At the PET-OMAD-S+D3(BJ) (machine-learned potential) level, C$_{4}$H$_{11}$NO$_{2}$Te (space group Pmn2$_{1}$) (under 6 GPa) (remark: without LO-TO splitting) shows an ω$_{max}$(Γ) of 3190 cm^-1.

According to rVV10, C$_{6}$H$_{8}$O$_{2}$ (space group C2/c) (under 2 GPa) (remark: without LO-TO splitting) has an ω$_{max}$(Γ) of 3137 cm^-1.

At the DFT-PBEsol level, Hf$_{2}$VC$_{2}$N (space group Imm2) shows a formation energy from the elements of -1.05 eV atom⁻¹.

According to AM05, calcium nickel arsenide (Ca$_{2}$Ni$_{3}$As) (space group R$\bar{3}$m) has a calculated band gap E$_{g}$ of 0.00 eV.

At the SevenNet-0+D3(BJ) (machine-learned potential) level, C$_{2}$H$_{9}$N$_{4}$O$_{4}$Sb (space group Cc) shows a Voigt–Reuss–Hill shear modulus of 7.55 GPa, an E$_{VRH}$ of 19.90 GPa and a Poisson's ratio from the Hill-averaged bulk and shear moduli of 0.317.

At the OFR2 level, the Ti-In compound Ti$_{5}$In$_{11}$ (space group P4mm) shows a formation energy from the elements of -0.13 eV atom⁻¹.

At the BEEF-vdW level, niobium tin platinum selenide (NbSnPtSe$_{6}$) (space group R3) shows a mean atomic volume of 27.4 Å^3/atom.

According to PET-OMat-S (machine-learned potential), MnAlSn (space group P4/nmm) has a C44 of 48.50 GPa, a Poisson's ratio from the Hill-averaged bulk and shear moduli of 0.230, a longitudinal sound velocity v$_{l}$ (polycrystalline) of 4.777 km s⁻¹, a transverse elastic wave velocity in the polycrystal of 2.827 km s⁻¹ and a Debye temperature derived from elastic moduli of 359.1 K.

At the DFT-PBEsol level, zirconium rhodium arsenide (ZrRhAs) (space group P4/nmm) shows a lowest optical-branch frequency at the BZ center (negative for an imaginary mode) of -50.52 cm^-1.

At the optB88-vdW level, Cd2Zn5S7 (space group R3m) shows a calculated band gap E$_{g}$ of 1.60 eV.

At the rVV10 level, Pb$_{4}$H$_{8}$N$_{2}$S$_{2}$ (space group C2/c) shows a mean atomic volume of 16.6 Å^3/atom.

According to GW (G0W0@r²SCAN), Mg$_{2}$Zn$_{4}$S$_{5}$Te (space group P3) has a calculated band gap E$_{g}$ of 3.78 eV.

At the DFT-r2SCAN level, plattnerite (lead dioxide) shows an a-axis length of 4.993 Å, a c-axis lattice parameter of 3.413 Å, a density ρ of 9.335 g/cm³, a mean NN distance of 2.170 Å and a closest interatomic contact involving lead of 2.170 Å. Measurements on it find a = 4.946, c = 3.379 Å (rutile) and a density of 9.37 g/cm³ (298 K).

According to DFT-PBEsol, SrAg6As2 (space group P4/mmm) (at 12 GPa) has a mean atomic volume of 17.3 Å^3/atom.

According to MACE-MPA-0 (machine-learned potential), the Pd-Ga compound Pd$_{6}$Ga (space group R$\bar{3}$) (remark: without LO-TO splitting) has an ω$_{max}$(Γ) of 202 cm^-1.

According to DFT-r2SCAN, Ti3C2As (space group P63/mmc) (-3% biaxial strain in the (10-10) plane) has a density of electronic states g(E) within roughly 0.4 eV on either side of the Fermi level of 0.356 states/eV per atom, a strain-induced change in total energy of 23.88 meV per atom and an average in-plane normal stress (+ tensile, − compressive) of -11.76 GPa.